Relaxed structures from a DFT study of Cd on Si's site at the 90° Shockley partial in Si (Fd-3m)

They can include metastable forms and reference structures, such as a clean host or a free molecule. Learned potentials proposed many of the starting structures, and made any amorphous part.

The defect in the dipole's cell (CdSi575), relaxed in r2SCAN:
576
Lattice="18.8433 -18.9121 -0.0004 21.0148 18.9121 -0.0003 0 0 15.3992" pbc="T T T"
Si 23.082 -12.993 0.046
Si 18.673 -12.2 0.044
Si 25.254 -12.16 0.033
Si 11.936 -9.846 0.039
Si 18.641 -9.84 0
Si 14.173 -9.045 0.005
Si 30.723 5.797 0.049
Si 26.278 9.047 0.004
Si 21.786 9.824 0.009
Si 28.511 9.852 0.035
Si 15.159 12.173 0.029
Si 17.333 13.008 0.044
Si 21.005 -16.155 0.112
Si 16.555 -15.346 0.102
Si 16.457 -12.986 0.055
Si 7.47 -6.661 0.068
Si 9.701 -5.789 0.057
Si 9.693 -3.373 0.075
Si 31.773 -2.884 0.126
Si 5.062 -2.755 0.123
Si 35.358 2.763 0.115
Si 8.645 2.893 0.128
Si 30.731 3.382 0.068
Si 4.338 3.565 0.107
Si 32.953 6.667 0.056
Si 21.752 12.189 0.086
Si 23.962 12.987 0.073
Si 23.865 15.349 0.112
Si 17.234 15.361 0.105
Si 19.411 16.17 0.118
Si 37.938 -0.385 0.208
Si 2.477 0.398 0.209
Si 4.735 -0.398 0.272
Si 35.683 0.408 0.269
Si 31.332 -0.606 0.534
Si 9.086 0.615 0.537
Si 29.062 -0.618 1.419
Si 11.357 0.625 1.421
Si 15.743 -0.396 1.682
Si 22.416 -0.384 1.741
Si 18.006 0.393 1.74
Si 24.681 0.401 1.681
Si 26.369 -5.925 1.834
Si 26.432 -3.587 1.794
Si 13.148 -3.473 1.823
Si 19.901 -3.538 1.819
Si 28.646 -2.9 1.778
Si 15.449 -2.741 1.813
Si 22.137 -2.733 1.806
Si 18.285 2.741 1.801
Si 24.979 2.745 1.807
Si 11.773 2.907 1.777
Si 20.522 3.545 1.808
Si 27.279 3.479 1.818
Si 13.987 3.593 1.791
Si 14.048 5.931 1.828
Si 20.635 5.902 1.843
Si 22.897 6.614 1.809
Si 16.252 6.704 1.846
Si 22.963 8.924 1.82
Si 15.298 -9.835 1.933
Si 21.947 -9.844 1.915
Si 28.515 -9.799 1.856
Si 17.529 -9.052 1.918
Si 24.142 -9.037 1.902
Si 30.734 -6.787 1.852
Si 17.561 -6.689 1.874
Si 24.163 -6.693 1.858
Si 13.085 -5.853 1.882
Si 19.793 -5.898 1.862
Si 27.346 5.859 1.875
Si 9.685 6.797 1.852
Si 16.213 9.049 1.86
Si 11.898 9.809 1.853
Si 25.135 9.814 1.93
Si 18.388 9.858 1.858
Si 17.693 -16.14 2.035
Si 19.891 -15.349 2.027
Si 13.093 -13.012 1.988
Si 19.786 -12.993 1.975
Si 15.32 -12.206 1.974
Si 21.984 -12.199 1.964
Si 10.821 -9.024 1.965
Si 10.828 -6.619 1.967
Si 32.911 -5.978 1.962
Si 6.3 -5.902 2
Si 32.853 -3.647 2.039
Si 6.238 -3.525 2.034
Si 34.982 -2.752 2.041
Si 8.46 -2.655 2.037
Si 31.96 2.661 2.031
Si 5.436 2.766 2.042
Si 34.18 3.528 2.026
Si 7.566 3.658 2.04
Si 7.506 5.99 1.965
Si 29.602 6.629 1.962
Si 29.62 9.033 1.965
Si 18.423 12.214 1.964
Si 25.082 12.191 1.993
Si 20.627 13 2.012
Si 20.519 15.365 2.036
Si 22.725 16.14 2.046
Si 1.404 -0.407 2.128
Si 39.013 0.412 2.127
Si 34.615 -0.406 2.217
Si 5.803 0.418 2.219
Si 8.082 -0.316 2.397
Si 32.336 0.324 2.394
Si 12.371 -0.308 3.415
Si 28.05 0.314 3.414
Si 25.756 -0.399 3.581
Si 14.665 0.402 3.582
Si 29.649 -3.747 3.73
Si 16.553 -3.536 3.744
Si 23.203 -3.528 3.735
Si 18.814 -2.747 3.739
Si 25.426 -2.741 3.711
Si 12.023 -2.648 3.74
Si 19.084 -0.396 3.673
Si 21.34 0.414 3.672
Si 14.993 2.744 3.708
Si 28.402 2.655 3.737
Si 21.613 2.766 3.733
Si 17.213 3.534 3.726
Si 23.877 3.547 3.74
Si 10.773 3.757 3.729
Si 18.64 -9.84 3.848
Si 25.223 -9.826 3.831
Si 27.419 -9.05 3.784
Si 20.854 -9.047 3.835
Si 14.2 -6.664 3.811
Si 20.885 -6.688 3.791
Si 27.423 -6.73 3.764
Si 29.642 -6.052 3.766
Si 16.453 -5.899 3.793
Si 23.099 -5.885 3.778
Si 17.321 5.889 3.762
Si 23.982 5.91 3.78
Si 10.78 6.062 3.765
Si 13 6.741 3.76
Si 19.532 6.711 3.761
Si 26.236 6.672 3.806
Si 12.995 9.062 3.782
Si 19.412 9.054 3.753
Si 15.192 9.84 3.823
Cd 21.798 9.852 3.835
Si 16.456 -12.986 3.904
Si 23.081 -12.993 3.895
Si 18.672 -12.2 3.894
Si 25.255 -12.16 3.883
Si 11.936 -9.845 3.889
Si 14.174 -9.045 3.854
Si 7.474 -6.659 3.914
Si 9.704 -5.789 3.905
Si 9.694 -3.373 3.924
Si 30.731 3.383 3.919
Si 30.723 5.798 3.9
Si 32.952 6.668 3.906
Si 26.269 9.051 3.86
Si 28.504 9.854 3.891
Si 15.162 12.173 3.882
Si 17.333 13.012 3.897
Si 23.958 12.988 3.934
Si 21.004 -16.152 3.96
Si 16.554 -15.345 3.952
Si 31.774 -2.884 3.977
Si 5.069 -2.748 3.973
Si 35.357 2.764 3.965
Si 8.647 2.895 3.978
Si 4.339 3.566 3.956
Si 21.698 12.371 4.001
Si 17.234 15.364 3.959
Si 23.869 15.358 3.966
Si 19.412 16.172 3.973
Si 4.735 -0.392 4.122
Si 37.937 -0.383 4.059
Si 2.477 0.402 4.056
Si 35.681 0.409 4.119
Si 31.333 -0.606 4.384
Si 9.089 0.617 4.385
Si 29.063 -0.618 5.269
Si 11.361 0.628 5.27
Si 15.747 -0.391 5.531
Si 24.68 0.404 5.529
Si 26.432 -3.587 5.644
Si 28.646 -2.9 5.629
Si 22.416 -0.382 5.59
Si 18.01 0.404 5.59
Si 18.292 2.756 5.648
Si 11.777 2.911 5.628
Si 13.992 3.599 5.641
Si 28.517 -9.8 5.706
Si 30.735 -6.786 5.703
Si 17.56 -6.688 5.723
Si 24.163 -6.693 5.708
Si 13.087 -5.851 5.731
Si 19.793 -5.898 5.711
Si 26.369 -5.926 5.685
Si 13.15 -3.471 5.673
Si 19.901 -3.538 5.668
Si 15.451 -2.737 5.663
Si 22.137 -2.732 5.655
Si 24.979 2.749 5.659
Si 27.28 3.483 5.67
Si 20.528 3.576 5.655
Si 14.059 5.938 5.679
Si 20.64 5.946 5.688
Si 27.347 5.863 5.729
Si 16.267 6.712 5.695
Si 22.882 6.728 5.704
Si 9.686 6.796 5.702
Si 16.271 9.058 5.748
Si 11.899 9.809 5.705
Si 18.472 9.867 5.74
Si 13.093 -13.011 5.837
Si 19.786 -12.992 5.825
Si 15.32 -12.206 5.824
Si 21.984 -12.198 5.813
Si 15.298 -9.835 5.783
Si 21.946 -9.844 5.765
Si 17.528 -9.052 5.768
Si 10.823 -9.023 5.815
Si 24.142 -9.038 5.751
Si 10.829 -6.618 5.817
Si 32.913 -5.978 5.815
Si 6.326 -5.883 5.849
Si 7.507 5.99 5.814
Si 29.604 6.631 5.814
Si 29.622 9.035 5.819
Si 25.224 9.847 5.836
Si 18.431 12.223 5.818
Si 25.117 12.221 5.846
Si 17.692 -16.138 5.885
Si 19.891 -15.348 5.877
Si 32.854 -3.646 5.89
Si 6.248 -3.511 5.885
Si 34.982 -2.751 5.895
Si 8.469 -2.647 5.887
Si 31.96 2.662 5.881
Si 5.436 2.767 5.892
Si 34.179 3.53 5.876
Si 7.566 3.658 5.89
Si 23.048 9.077 5.879
Si 20.605 13.091 5.9
Si 20.507 15.427 5.925
Si 22.729 16.157 5.898
Si 1.407 -0.394 5.979
Si 39.01 0.414 5.98
Si 34.617 -0.404 6.069
Si 5.805 0.42 6.07
Si 8.086 -0.31 6.247
Si 32.337 0.325 6.244
Si 12.377 -0.302 7.265
Si 28.05 0.315 7.263
Si 25.756 -0.397 7.429
Si 14.671 0.41 7.432
Si 19.084 -0.394 7.521
Si 21.339 0.417 7.518
Si 27.42 -9.052 7.633
Si 20.884 -6.688 7.64
Si 27.424 -6.732 7.613
Si 29.642 -6.052 7.616
Si 16.454 -5.898 7.643
Si 23.098 -5.885 7.627
Si 29.649 -3.747 7.579
Si 16.553 -3.535 7.594
Si 23.202 -3.528 7.583
Si 18.814 -2.746 7.588
Si 25.425 -2.74 7.559
Si 12.028 -2.643 7.591
Si 28.403 2.656 7.587
Si 15.002 2.754 7.558
Si 21.611 2.772 7.577
Si 17.224 3.547 7.578
Si 23.876 3.548 7.587
Si 10.773 3.757 7.579
Si 17.331 5.905 7.617
Si 23.981 5.915 7.63
Si 10.781 6.062 7.614
Si 13.001 6.74 7.609
Si 19.546 6.712 7.625
Si 12.994 9.06 7.633
Si 23.082 -12.992 7.745
Si 18.672 -12.2 7.743
Si 25.255 -12.16 7.733
Si 11.937 -9.845 7.741
Si 18.64 -9.839 7.697
Si 25.223 -9.826 7.681
Si 14.174 -9.045 7.704
Si 20.853 -9.047 7.684
Si 14.2 -6.664 7.661
Si 26.238 6.68 7.659
Si 19.59 9.07 7.652
Si 26.325 9.06 7.745
Si 15.189 9.84 7.679
Si 21.81 9.866 7.704
Si 15.162 12.173 7.736
Si 21.005 -16.149 7.812
Si 16.555 -15.345 7.803
Si 16.457 -12.985 7.754
Si 7.486 -6.652 7.769
Si 9.713 -5.783 7.757
Si 9.699 -3.367 7.775
Si 31.774 -2.885 7.827
Si 5.069 -2.746 7.823
Si 35.355 2.769 7.816
Si 8.647 2.897 7.828
Si 30.731 3.383 7.77
Si 4.339 3.567 7.807
Si 30.724 5.799 7.751
Si 32.953 6.668 7.758
Si 28.544 9.862 7.764
Si 21.755 12.228 7.771
Si 17.334 13.009 7.75
Si 23.974 13.004 7.772
Si 17.235 15.363 7.812
Si 23.871 15.364 7.814
Si 19.399 16.203 7.847
Si 37.932 -0.362 7.921
Si 2.48 0.406 7.91
Si 4.738 -0.39 7.972
Si 35.676 0.417 7.973
Si 31.334 -0.607 8.234
Si 9.09 0.619 8.237
Si 29.063 -0.62 9.117
Si 11.361 0.629 9.12
Si 15.746 -0.392 9.381
Si 22.415 -0.381 9.437
Si 18.008 0.4 9.44
Si 24.68 0.404 9.377
Si 26.369 -5.928 9.532
Si 26.432 -3.592 9.489
Si 13.151 -3.47 9.524
Si 19.901 -3.538 9.517
Si 28.645 -2.901 9.477
Si 15.451 -2.738 9.513
Si 22.136 -2.732 9.503
Si 18.289 2.75 9.5
Si 24.979 2.75 9.507
Si 11.777 2.911 9.478
Si 27.28 3.482 9.519
Si 13.992 3.598 9.491
Si 20.525 3.557 9.51
Si 14.056 5.937 9.53
Si 20.635 5.917 9.547
Si 16.262 6.708 9.548
Si 15.3 -9.835 9.633
Si 21.945 -9.843 9.613
Si 28.515 -9.8 9.556
Si 17.53 -9.052 9.618
Si 24.139 -9.037 9.599
Si 30.734 -6.788 9.554
Si 17.561 -6.688 9.573
Si 24.163 -6.694 9.557
Si 13.089 -5.85 9.582
Si 19.793 -5.897 9.56
Si 27.347 5.862 9.58
Si 22.868 6.709 9.557
Si 9.686 6.796 9.551
Si 16.287 9.052 9.59
Si 22.905 9.074 9.631
Si 11.898 9.808 9.555
Si 25.141 9.85 9.642
Si 18.488 9.857 9.59
Si 17.694 -16.133 9.739
Si 19.892 -15.345 9.728
Si 13.095 -13.011 9.688
Si 19.787 -12.99 9.675
Si 15.322 -12.205 9.673
Si 21.984 -12.197 9.663
Si 10.836 -9.021 9.675
Si 10.833 -6.617 9.67
Si 32.912 -5.979 9.667
Si 6.323 -5.885 9.698
Si 32.852 -3.647 9.742
Si 6.246 -3.513 9.735
Si 34.98 -2.754 9.745
Si 8.467 -2.648 9.737
Si 31.962 2.661 9.73
Si 5.437 2.768 9.742
Si 34.181 3.53 9.728
Si 7.566 3.66 9.741
Si 7.507 5.991 9.664
Si 29.605 6.631 9.666
Si 29.641 9.035 9.684
Si 18.441 12.212 9.664
Si 25.11 12.221 9.689
Si 20.638 13.01 9.701
Si 20.529 15.367 9.744
Si 22.729 16.156 9.745
Si 1.407 -0.396 9.828
Si 39.015 0.423 9.835
Si 34.615 -0.407 9.92
Si 5.804 0.422 9.921
Si 8.085 -0.311 10.097
Si 32.336 0.324 10.095
Si 12.375 -0.304 11.115
Si 28.052 0.311 11.11
Si 25.76 -0.407 11.271
Si 14.669 0.408 11.282
Si 29.646 -3.746 11.428
Si 16.554 -3.536 11.444
Si 23.202 -3.529 11.432
Si 18.815 -2.748 11.438
Si 25.426 -2.747 11.405
Si 12.025 -2.645 11.441
Si 19.084 -0.397 11.371
Si 21.34 0.41 11.369
Si 28.406 2.652 11.434
Si 14.999 2.751 11.408
Si 21.611 2.761 11.43
Si 17.222 3.542 11.429
Si 23.874 3.546 11.435
Si 10.773 3.757 11.429
Si 18.64 -9.84 11.548
Si 25.218 -9.825 11.528
Si 27.412 -9.05 11.479
Si 20.854 -9.047 11.534
Si 14.201 -6.664 11.512
Si 20.884 -6.688 11.49
Si 27.421 -6.73 11.463
Si 29.639 -6.051 11.465
Si 16.455 -5.899 11.494
Si 23.098 -5.886 11.476
Si 17.326 5.899 11.469
Si 23.973 5.911 11.478
Si 10.779 6.062 11.464
Si 12.998 6.74 11.459
Si 19.541 6.702 11.479
Si 26.229 6.677 11.507
Si 13.001 9.06 11.478
Si 19.572 9.061 11.52
Si 15.2 9.836 11.52
Si 16.457 -12.984 11.605
Si 23.082 -12.992 11.595
Si 18.673 -12.2 11.594
Si 25.254 -12.159 11.582
Si 11.949 -9.845 11.594
Si 14.182 -9.044 11.556
Si 7.477 -6.655 11.617
Si 9.708 -5.786 11.606
Si 9.696 -3.37 11.625
Si 30.733 3.381 11.618
Si 30.727 5.796 11.6
Si 32.956 6.669 11.607
Si 26.26 9.058 11.565
Si 21.788 9.851 11.555
Si 28.502 9.858 11.595
Si 15.168 12.17 11.583
Si 21.751 12.211 11.62
Si 17.342 13.003 11.597
Si 23.968 12.996 11.62
Si 21.006 -16.152 11.661
Si 16.555 -15.342 11.654
Si 31.77 -2.883 11.676
Si 5.065 -2.75 11.672
Si 35.359 2.762 11.665
Si 8.647 2.896 11.678
Si 4.338 3.567 11.657
Si 17.239 15.356 11.658
Si 23.868 15.357 11.661
Si 19.417 16.162 11.677
Si 4.736 -0.394 11.821
Si 37.943 -0.391 11.761
Si 2.479 0.403 11.759
Si 35.685 0.407 11.82
Si 31.331 -0.605 12.084
Si 9.088 0.618 12.087
Si 29.061 -0.619 12.969
Si 11.359 0.627 12.97
Si 15.744 -0.395 13.231
Si 24.685 0.387 13.217
Si 26.431 -3.587 13.343
Si 28.644 -2.9 13.328
Si 22.417 -0.388 13.287
Si 18.007 0.396 13.29
Si 24.987 2.724 13.339
Si 11.775 2.909 13.327
Si 13.99 3.596 13.341
Si 28.506 -9.8 13.399
Si 30.733 -6.786 13.4
Si 17.561 -6.689 13.423
Si 24.162 -6.693 13.407
Si 13.086 -5.852 13.432
Si 19.793 -5.899 13.411
Si 26.368 -5.925 13.384
Si 13.149 -3.472 13.373
Si 19.901 -3.54 13.367
Si 15.45 -2.74 13.363
Si 22.137 -2.736 13.354
Si 18.286 2.745 13.35
Si 20.523 3.548 13.36
Si 27.281 3.477 13.364
Si 14.051 5.934 13.379
Si 20.631 5.907 13.399
Si 27.349 5.858 13.422
Si 16.256 6.704 13.399
Si 22.867 6.692 13.412
Si 9.683 6.796 13.4
Si 16.275 9.048 13.441
Si 11.885 9.81 13.391
Si 13.095 -13.013 13.538
Si 19.786 -12.993 13.525
Si 15.321 -12.205 13.524
Si 21.984 -12.198 13.514
Si 15.302 -9.835 13.486
Si 21.946 -9.844 13.465
Si 17.531 -9.052 13.469
Si 10.826 -9.023 13.513
Si 24.141 -9.037 13.451
Si 10.828 -6.618 13.519
Si 32.911 -5.977 13.51
Si 6.315 -5.891 13.547
Si 7.505 5.989 13.513
Si 29.605 6.628 13.51
Si 29.625 9.033 13.512
Si 22.894 9.056 13.47
Si 25.129 9.841 13.497
Si 18.474 9.852 13.452
Si 18.438 12.207 13.518
Si 25.103 12.213 13.539
Si 17.694 -16.14 13.585
Si 19.892 -15.349 13.578
Si 32.852 -3.646 13.587
Si 6.242 -3.518 13.584
Si 34.981 -2.754 13.589
Si 8.463 -2.651 13.586
Si 31.961 2.661 13.581
Si 5.436 2.766 13.592
Si 34.182 3.527 13.576
Si 7.565 3.658 13.59
Si 20.639 12.993 13.56
Si 20.53 15.353 13.594
Si 22.727 16.148 13.595
Si 1.407 -0.403 13.677
Si 39.014 0.412 13.677
Si 34.617 -0.407 13.767
Si 5.802 0.419 13.77
Si 8.083 -0.314 13.946
Si 32.337 0.324 13.944
Si 12.372 -0.306 14.965
Si 28.049 0.313 14.963
Si 25.755 -0.398 15.129
Si 14.667 0.405 15.131
Si 19.083 -0.401 15.221
Si 21.339 0.404 15.219
Si 27.419 -9.05 15.332
Si 20.885 -6.688 15.341
Si 27.423 -6.73 15.313
Si 29.641 -6.052 15.314
Si 16.453 -5.9 15.343
Si 23.099 -5.885 15.328
Si 29.648 -3.747 15.279
Si 16.552 -3.538 15.294
Si 23.202 -3.528 15.284
Si 18.813 -2.751 15.288
Si 25.425 -2.741 15.26
Si 12.023 -2.647 15.29
Si 14.996 2.748 15.258
Si 28.402 2.654 15.285
Si 21.612 2.753 15.278
Si 17.219 3.538 15.279
Si 23.887 3.502 15.264
Si 10.77 3.754 15.278
Si 23.997 5.846 15.296
Si 17.32 5.894 15.318
Si 10.775 6.059 15.314
Si 12.993 6.739 15.307
Si 19.535 6.694 15.327
Si 12.969 9.059 15.315
Si 15.153 9.839 15.347
Si 25.223 -9.826 15.381
Si 20.855 -9.047 15.385
Si 14.199 -6.665 15.361
Si 26.234 6.664 15.35
Si 19.561 9.052 15.374
